DFT results

crystal; case; theory; remark; result
aminated monoclinic HfO2(001), with 3.8 bridging NH2 and 3.8 bridging OH per nm²; reaction N-H* + HfCl4 → N-HfCl3* + HCl (first ligand exchange), 1.06 nm² cell; r²SCAN+rVV10; "not checked against measurements; other bonds change too"; "reaction energy (from the separated reactants to the separated products) -0.23 eV; reaction energy (from the separated reactants to the adsorbed products, before desorption) -0.60 eV; desorption energy of the gaseous product 0.36 eV"
EtCpH adsorbed on Ru/Si-terminated CsCl-type RuSi(110); EtCpH: 1-ethylcyclopentadiene; optB88-vdW//rev-vdW-DF2; the same calculation in rev-vdW-DF2 missed its lab check on binding energies; "harmonic free energy of adsorption at 10 Pa (200 °C) 0.12 eV; harmonic free energy of adsorption at 10 Pa (300 °C) 0.42 eV; harmonic free energy of adsorption at 10 Pa (400 °C) 0.72 eV"
a-WO3 with 4.1 OH/nm² (W native oxide model); "reaction [C2H3O2]* + Ru(tmm)(CO)3 → [C2H3O2]Ru(tmm)(CO)2* + CO (Ru(tmm)(CO)3 = tricarbonyl(trimethylenemethane)ruthenium) at a full inhibitor layer of acetic acid (bound by AcOH + OH* → C2H3O2* + H2O; 3.4 per nm²), less one molecule per cell,, 1.46 nm² cell"; HSE06-D3(BJ)//r²SCAN+rVV10; "not checked against measurements; one patch of a glass that a learned potential made"; "reaction energy (from the separated reactants to the adsorbed products) 0.63 eV; reaction energy (from the separated reactants to the separated products) 0.96 eV"
gaseous CH3CH2OSi(O)(OCH2CH3)CH2CH2CH2NH2; -; ωB97M-V//ωB97X-D3(BJ); not checked against measurements; adiabatic ionization energy (the cation is rearranged) 4.12 eV
gaseous Fe(acac)2; name: bis(acetylacetonato)iron; r²SCAN-D4//ωB97X-D3(BJ); not checked against measurements; "vertical ionization energy 6.72 eV; adiabatic ionization energy 6.36 eV; adiabatic electron affinity 0.29 eV"
O vacancy with 2 added H atoms near the amorphous Al2O3/amorphous InGa3Zn2O8 interface; 1.1 Å into the amorphous InGa3Zn2O8 from interface 1; HSE; "one site in one model; not checked against measurements"; binding energy (positive if bound) relative to 2 free H atoms (charge 0 before and after) 5.03 eV
dissociative (e,2e) ionization of gas-phase Si(NH2)4 to NH2⁺ and neutral Si(NH2)3; -; B2GP-PLYP-D3(BJ)//ωB97X-D3(BJ); not checked against measurements; thermochemical threshold energy at 0 K 15.88 eV
amorphous Si3N4 with surface densities of 4.3 NH2 and 4.3 NH per nm²; reaction N-H* + Ru(cymene)(chd) → N-Ru(cymene)(chd·H)* (Ru(cymene)(chd) = (1,3-cyclohexadiene)(p-cymene)ruthenium), 1.16 nm² cell; HSE06-D3(BJ)//r²SCAN+rVV10; "r2SCAN+rVV10 missed its lab check on barriers; a lower path may exist; crowded by its periodic images; its edge-sharing tetrahedra may be unusually reactive; one patch of a glass that a learned potential made; the slab has a lower form"; "activation barrier (from the adsorbed state) 1.80 eV; transition-state energy (relative to the separated reactants) 0.64 eV"